According to r2SCAN+rVV10, bis(diethylamino)silane adsorbed on a full inhibitor layer of butanethiol (bound by BuSH → C4H9* + S* + ½ H2; 2.7 per nm²) on clean (110) surface of tungsten (1.48 nm² cell) has a closest H···S contact, H of the molecule to S of an inhibitor of 2.74 Å, a vertical position of the precursor's Si atom relative to the topmost non-hydrogen atom of the unperturbed layer, positive above of 1.0 Å and a net Bader charge of the adsorbed molecule of 0.00 e.

According to r2SCAN+rVV10, tricarbonyl(trimethylenemethane)ruthenium adsorbed on a full inhibitor layer of methanethiol (bound by MeSH → CH3S* + ½ H2; 6.2 per nm²) on clean TiN(100) surface (1.78 nm² cell) has a closest H···S contact, H of the molecule to S of an inhibitor of 2.86 Å, a vertical position of the precursor's Ru atom relative to the topmost non-hydrogen atom of the unperturbed layer, positive above of 3.0 Å and a net Bader charge of the adsorbed molecule of -0.01 e.

According to r2SCAN+rVV10, bis(ethylcyclopentadienyl)ruthenium adsorbed on a full inhibitor layer of butanethiol (bound by BuSH + OH* → C4H9S* + H2O; 3.1 per nm²) on a-Ta2O5 slab with 4.7 surface OH per nm² (1.27 nm² cell) (remark: one patch of a glass that a learned potential made; the slab has a lower form) has a closest H···S contact, H of the molecule to S of an inhibitor of 2.87 Å, a vertical position of the precursor's Ru atom relative to the topmost non-hydrogen atom of the unperturbed layer, positive above of 0.9 Å and a net Bader charge of the adsorbed molecule of 0.01 e.

At the r2SCAN+rVV10 level, tricarbonyl(trimethylenemethane)ruthenium adsorbed on a full inhibitor layer of butanethiol (bound by BuSH + OH* → C4H9S* + H2O; 3.3 per nm²) on a-HfO2 slab with 6.7 surface OH per nm² (1.19 nm² cell) (remark: one patch of a glass that a learned potential made) shows a closest H···S contact, H of the molecule to S of an inhibitor of 2.79 Å, a vertical position of the precursor's Ru atom relative to the topmost non-hydrogen atom of the unperturbed layer, positive above of -0.1 Å and a net Bader charge of the adsorbed molecule of -0.02 e.